Simulation summary

When monoclinic C5H7N3O3 (P21/c) (under 6 GPa pressure) is calculated with r2SCAN+D3(BJ) (remark: without LO-TO splitting), the top optical phonon is 3276 cm-1.
When Mn3ZnC2 (P63/mmc) (spins alternating (11-20) planes) is calculated with DFT-r2SCAN, the volume is 10.6 Å³/atom.
We ran GFN1-xTB (tight binding) on cubic Rh7Zn (Fm-3m) and found that its shear modulus (Hill average) is 80.59 GPa, its Young's modulus (Hill average) is 208.6 GPa, its elastic constant C11 is 245.1 GPa, its elastic constant C12 is 131.0 GPa, its elastic constant C44 is 101.5 GPa and its Poisson's ratio (Hill average) is 0.294.
We ran DFT-PBEsol on rhombohedral Cd3HgSe4 (R3m) and found that its volume is 28.3 Å³/atom.
When trigonal Ti3AsO2 (P-3m1) is calculated with HISS, the volume is 11.6 Å³/atom.
We ran MACE-MPA-0 (machine-learned potential) on tetragonal SrCd4Ge3 (P4/mmm) and found that its bulk modulus is 44 GPa.
When Li5NI2 (Immm) is calculated with PET-OMAD-S+D3(BJ) (machine-learned potential), the lowest optical phonon at the zone centre (negative if imaginary) is 61.28 cm⁻¹.
We ran DFT-r2SCAN on scheelite-type calcium molybdate (under biaxial strain of -0.8% in the (100) plane) (remark: doubtful) and found that its hole mass (harmonic mean over directions) is 2.127 m_e.
When trigonal Mn5HgS4Se2 (P3m1) is calculated with DFT-HSE06, the density is 4.297 g/cm³, the mean distance to the nearest neighbour is 2.481 Å, the lattice constant a is 4.130 Å, the lattice constant c is 19.92 Å and the mean distance from the Mn site to its 4 nearest neighbours is 2.505 Å.
We ran DFT-HSE06 on cubic Ag7Ge (Fm-3m) ((001) plane strained biaxially by +1%, remaining dimensions unchanged) and found that its calculated band gap is 0.00 eV.
We ran GW (G0W0 from PBE) on BaMg2Hg3O6 (C2/m) and found that its calculated band gap is 3.28 eV.
We ran SevenNet-0 (machine-learned potential) on tetragonal La4Ni6Rh2SiGe7 (I-42m) and found that its energy of formation is -0.79 eV/atom.
When orthorhombic carbon disulfide (Cmce) ((010) plane strained biaxially by +4.5%, remaining dimensions unchanged) is calculated with DSH, the calculated band gap is 6.36 eV.
When monoclinic La3In4Ge2 (C2/m) (under biaxial strain of +3% in the (001) plane) is calculated with DFT-r2SCAN, the volume is 29.4 Å³/atom.
We ran DFT-PBEsol on monoclinic Zr2Ta2NbCo (C2/m) (uniaxial strain ∥ [001]: -1%) and found that its volume is 18.1 Å³/atom.
We ran WC on rhombohedral Sn2Pb2SSeTe2 (R3m) (remark: doubtful: the gap is so narrow that the bands may be crossed or inverted) and found that its calculated smallest direct gap is 0.056 eV.
We ran DFT-r2SCAN on tetragonal CrRh4 (I4/m) ((001) plane strained biaxially by -3%, remaining dimensions unchanged) and found that its density of states within about 0.2 eV of the Fermi level is 0.856 states/eV per atom, its spin polarisation near the Fermi level is 27.92 %, its largest spin moment on one atom is 2.647 μB, its energy relative to the unstrained cell is 46.21 meV/atom and its mean in-plane stress, positive in tension is -19.21 GPa.
When NaHf2N3 (P-3m1) is calculated with BEEF-vdW, the calculated band gap is 2.04 eV.
When monoclinic C2H5F6N2As (P21/c) is calculated with rVV10, the bulk modulus is 19 GPa.
When antifluorite magnesium germanide (uniaxial strain ∥ [001]: +1%) is calculated with mTASK, the calculated smallest direct gap is 2.807 eV. Experimentally, unstrained Mg2Ge (fluorite, Fm-3m) has a smallest direct gap of 1.6 eV (Γ15 to Γ1 transition, from optical spectra).
We ran DFT-r2SCAN on orthorhombic GeSiO4 (Fdd2) (uniaxial strain ∥ [001]: +1.5%) and found that its lattice constant a is 4.830 Å, its lattice constant b is 9.708 Å, its lattice constant c is 15.39 Å, its density is 3.031 g/cm³, its mean distance to the nearest neighbour is 1.630 Å and its shortest distance from Si to its first shell of neighbours is 1.602 Å.
When tetragonal Ag2CuAl (P4/mmm) is calculated with DFT-r2SCAN, the lowest optical phonon at the zone centre (negative if imaginary) is 84.44 cm⁻¹.
When tetragonal Pd8Al (I4/mmm) is calculated with DFT-HSE06, the calculated band gap is 0.00 eV.
When tetragonal Ca2Y2O4IBr (P4mm) is calculated with DFT-PBEsol, the volume is 19.9 Å³/atom.
We ran PET-OMAD-S (machine-learned potential) on orthorhombic Cd3Hg2S5 (Imm2) and found that its bulk modulus is 60 GPa.
When orthorhombic Mg3GaSn4 (Pmmm) is calculated with BEEF-vdW, the energy of formation is -0.05 eV/atom.
When V2MoNi (P4/mmm) (at 3 GPa) is calculated with v2-sregTM, the density of states within about 0.2 eV of the Fermi level is 1.260 states/eV per atom.
When Hg4Te2SSe (Cm) is calculated with DFT-HSE06, the calculated band gap is 0.00 eV.
We ran DFT-HSE06 on tetragonal CaSbNO2 (I4/mcm) and found that its calculated band gap is 0.91 eV.
We ran DFT (LDA) on hexagonal Nb4GaC2P (P-6m2) and found that its density of states within about 0.2 eV of the Fermi level is 0.378 states/eV per atom.
We ran PET-OMat-S (machine-learned potential) on orthorhombic Pb2CdS3 (Immm) and found that its lowest optical phonon at the zone centre (negative if imaginary) is -50.89 cm⁻¹.
When orthorhombic TiSn3O8 (Immm) (under biaxial strain of +1% in the (001) plane) is calculated with DFT-HSE06, the lattice constant a is 6.339 Å, the lattice constant b is 6.727 Å, the lattice constant c is 6.649 Å, the density is 6.232 g/cm³, the mean distance to the nearest neighbour is 2.013 Å and the shortest distance from Ti to its first shell of neighbours is 1.970 Å.